First-principles data

| crystal | symmetry | system | functional | remark | result |
|---|---|---|---|---|---|
| m-zirconia | - | Te_O, charge state -1, total spin 1/2, O site with CN = 3 (avg. O–Zr 2.09 Å), point group ≈ C1 | PBEsol on HSE06 geometries | - | net spin on all the O atoms 0.29 electrons; net spin on all the Te atoms 0.01 electrons; net spin on all the Zr atoms 0.70 electrons |
| zircon (ZrSiO4) | - | Y_Zr-V_O, spin-1/2 center with charge 0, near-Cs symmetry | HSE | this charge is never the stable one | net spin on all the O atoms 0.32 electrons; net spin on all the Si atoms 0.55 electrons; net spin on all the Y atoms 0.06 electrons; net spin on all the Zr atoms 0.06 electrons |
| tetragonal strontium titanate | - | Ru_Ti, charge -1, spin 1/2, about C4h symmetry | HSE | some of the distortion may be the host's own | net spin on all the O atoms 0.21 electrons; net spin on all the Ru atoms 0.80 electrons; net spin on all the Sr atoms 0.00 electrons; net spin on all the Ti atoms -0.01 electrons |
| alpha-quartz SiO2 | P3221 | Zr on Si's site next to Zr on Si's site, charge +1, spin 1/2, about C1 symmetry | HSE | - | net spin on all the O atoms 1.02 electrons; net spin on all the Si atoms 0.00 electrons; net spin on all the Zr atoms -0.03 electrons |
| rutile (titanium dioxide) | - | Pt_Ti, +1 charge state, S = 1/2, symmetry close to C1 | HSE | - | net spin on all the O atoms 0.75 electrons; net spin on all the Pt atoms 0.30 electrons; net spin on all the Ti atoms -0.05 electrons |
| zinc oxide | - | Rh_Zn, q = 0, S = 3/2, approximately C_3v symmetry | DD-PBE0 on HSE06 geometries | - | net spin on all the O atoms 0.61 electrons; net spin on all the Rh atoms 2.34 electrons; net spin on all the Zn atoms 0.05 electrons |
| cassiterite (tin dioxide) | - | Ta_Sn-Zn_Sn, net charge +1, spin quantum number 1, approx. C1 local symmetry | DD-PBE0 on HSE06 geometries | - | net spin on all the O atoms 2.03 electrons; net spin on all the Sn atoms -0.03 electrons; net spin on all the Ta atoms 0.00 electrons; net spin on all the Zn atoms 0.00 electrons |